- tetragonal ordered In₀.₂₅Ga₀.₇₅ (P4mm, no. 99), substitutional Ge on the In site (Ge_{In}), substituted fraction x = 1/8: PET-OMat-S (machine-learned potential) energy of substitution 0.18 eV